Calculated properties

Calculations on orthorhombic intermetallic ZrCr2 (space group Cmcm) with DFT (r2SCAN) yield a total magnetic moment per atom of 0.03 μB per atom.
Calculations on Y6Pt2C (space group P21/c) with hybrid DFT (HSE06) yield a density of 6.98 g/cm3 and a formation energy ΔEcp relative to the most competing phases of 14 meV atom⁻¹.
With DFT (r2SCAN), we obtain for HoFeO3 (space group Pnma) a Λ50 at 300 K (phonon BTE, r2SCAN) of 41.3 nm and a 4-phonon to total scattering rate ratio for heat-carrying modes (phonon BTE, r2SCAN, 300 K) of 10.6 %.
Calculations on monoclinic Zn3Se2S (space group Cc) with AMSET without the carriers' screening of phonons (r²SCAN's bands fitted to HSE06's, with spin-orbit coupling) yield a μn at 900 K from AMSET of 71 cm²/(V s), a maximum n-type power factor at 900 K (AMSET) of 4.9 μW/(cm K²), a Seebeck coefficient calculated with AMSET at 900 K and an electron concentration of 10¹⁹ cm⁻³ of -213 μV/K, a maximum n-type thermoelectric figure of merit at 900 K for an assumed κL of 0.34, a μe (AMSET, 900 K, second-best axis) of 70 cm²/(V s) and an electron POP scattering rate at 900 K (undoped crystal) of 130.4 per ps.
Calculations on monoclinic AgCuHgSiS4 (space group Pc) (temperature: 300) with Boltzmann equation in r²SCAN yield a directionally averaged lattice thermal conductivity κL at 300 K from the r2SCAN phonon BTE of 0.64 W/mK, a lowest principal lattice thermal conductivity at 300 K from the phonon Boltzmann equation with r2SCAN force constants of 0.52 W/mK, a ratio of largest to smallest principal lattice thermal conductivity at 300 K from the phonon Boltzmann equation at the r²SCAN level of 1.38, a mean phonon Γ/ω (r2SCAN, 300 K) of 5.3 % and a wave-like tunneling fraction of the lattice thermal conductivity at 300 K calculated with r2SCAN of 23.18 %.
Calculations on a (10-10)-oriented surface of hexagonal tantalum gallium carbide (Ta3GaC2) (space group P63/mmc) with DFT (r2SCAN) yield an E_vac − EF of 3.84 eV.
Calculations on cubic Nb4CN3 (space group Pm-3m) with DFT (r2SCAN) yield a ΔHf of -0.99 eV/atom.
With r²SCAN+rVV10, we obtain for Cd2Sn2SbP3 (space group C2) a lattice thermal conductivity κa at 300 K from r2SCAN BTE calculations of 8.29 W/mK, a lattice thermal conductivity along the b axis at 300 K (BTE, r2SCAN) of 7.62 W/mK, a r2SCAN BTE lattice thermal conductivity along c at 300 K of 9.09 W/mK, a Λ50 at 300 K (phonon BTE, r2SCAN) of 261.2 nm, an average LTC at 300 K excluding isotope scattering, from r2SCAN Boltzmann transport calculations of 8.57 W/mK and a 4-phonon to total scattering rate ratio for heat-carrying modes (phonon BTE, r2SCAN, 300 K) of 15.5 %.
Calculations on monoclinic sodium tantalum nitride (NaTa3N5) (space group C2/m) (no spin) with DFT (r2SCAN) yield a density of 9.96 g/cm3, a cohesion energy of 6.61 eV/atom and a N(EF) of 0.14 per eV per atom.
With r²SCAN+U, we obtain for monoclinic ZnFeGe2O6 (space group C2/c) a ΔHf of -1.79 eV/atom.
With r²SCAN+U, we obtain for triclinic magnesium vanadium oxide (Mg8V5O16) (space group P1) (remark: the magnetic order is undecided) a total magnetic moment per atom of 0.00 μB per atom.
With hybrid DFT (HSE06), we obtain for tetragonal copper beryllium gallium sulfide (CuBe2GaS4) (space group I-42m) (temperature: 300) a maximum directional lattice thermal conductivity κ_lat at T = 300 K (BTE with HSE06 force constants) of 20.69 W/mK, an average lattice thermal conductivity without isotope scattering at 300 K from the Boltzmann transport equation using HSE06 of 19.94 W/mK, a four-phonon scattering rate normalized to the total rate for heat-carrying phonons at 300 K (BTE at the HSE06 level) of 10.8 %, a phonon mean-free-path at a normalised accumulated thermal conductivity of 0.5 at 300 K (Peierls–Boltzmann equation, HSE06) of 182.8 nm, a HSE06 lattice thermal conductivity in the a direction at 300 K from the phonon BTE of 20.69 W/mK and a lattice thermal conductivity along the b axis at 300 K from the Boltzmann transport equation with HSE06 of 20.69 W/mK.
Calculations on rhombohedral scandium vanadium oxide (Sc3VO6) (space group R-3) with r²SCAN+U (remark: the magnetic order is undecided) yield a total magnetic moment per atom of 0.00 μB per atom.
Calculations on monoclinic strontium lead oxide (SrPbO2) (space group P21/m) with Boltzmann equation in r²SCAN+rVV10 (remark: relaxed again to a c axis 6% shorter than its try's) yield a r2SCAN BTE coherent share of κ_lat at 300 K of 3.79 % and a mean phonon Γ/ω (r2SCAN, 300 K) of 3.0 %.
With Boltzmann equation in r²SCAN, we obtain for hexagonal InAlSeS2 (space group P61) (temperature: 300) an avg. lattice thermal conductivity (LTC) at 300 K with the r2SCAN meta-GGA of 3.03 W/mK, a lowest principal lattice thermal conductivity at 300 K from the phonon Boltzmann equation with r2SCAN force constants of 2.75 W/mK, a ratio of largest to smallest principal lattice thermal conductivity at 300 K from the phonon Boltzmann equation at the r²SCAN level of 1.30, a mean ratio of phonon line width to phonon frequency at 300 K (DFT-BTE, r2SCAN) of 1.76 % and a r2SCAN BTE coherent share of κ_lat at 300 K of 5.91 %.
Calculations on tetragonal magnesium zirconium nitride (MgZrN2) (space group I41/amd) with DFT (r2SCAN) yield a r2SCAN-BTE phonon thermal conductivity at 300 K, maximised over all directions of 13.10 W/mK.
With HSE06+D3, we obtain for rhombohedral sodium indium sulfide (NaInS2) (space group R-3m) a total magnetic moment per atom of 0.00 μB per atom.
With DFT (r2SCAN), we obtain for monoclinic In2Si2O7 (space group C2/m) a r2SCAN-BTE phonon thermal conductivity at 300 K, maximised over all directions of 10.87 W/mK.
Calculations on a (221)-oriented surface of B2 SrO with DFT (r2SCAN) (remark: perhaps lowered by a distortion) yield a surface energy γ of 0.56 J m-2.
With an independent-particle absorption spectrum (r²SCAN+U, shifted to HSE06's gap), we obtain for rhombohedral copper iron oxide (CuFeO3) (space group R-3) (gap: HSE06, wavelength: 193, thickness: 500) a calculated absorption onset relative to the band gap of 0.09 eV, an index of refraction at 193 nm of 1.35 and a birefringence (λ = 193 nm) of 0.227.
With r²SCANh, we obtain for MgCdZn2S4 (space group Pc) (remark: without LO-TO splitting) a highest-frequency Γ mode without LO–TO splitting of 357 cm^-1.
With DFT (r2SCAN), we obtain for Sc3Ge2S (space group Immm) a volume per atom of 19.9 Å^3/atom.
With hybrid DFT (HSE06), we obtain for orthorhombic indium gallium nitride (InGa2N3) (space group Cmc21) a HSE06 lattice thermal conductivity in the a direction at 300 K from the phonon BTE of 66.96 W/mK, a lattice thermal conductivity along the b axis at 300 K from the Boltzmann transport equation with HSE06 of 71.28 W/mK, a phonon thermal conductivity along c at 300 K from Boltzmann transport calculations with the HSE06 hybrid functional of 74.26 W/mK, a phonon mean-free-path at a normalised accumulated thermal conductivity of 0.5 at 300 K (Peierls–Boltzmann equation, HSE06) of 443.7 nm, an average lattice thermal conductivity without isotope scattering at 300 K from the Boltzmann transport equation using HSE06 of 75.25 W/mK and a four-phonon scattering rate normalized to the total rate for heat-carrying phonons at 300 K (BTE at the HSE06 level) of 3.3 %.
Calculations on monoclinic magnesium phosphide (MgP4) (space group P21/c) with HSEsol yield a total magnetic moment per atom of 0.00 μB per atom.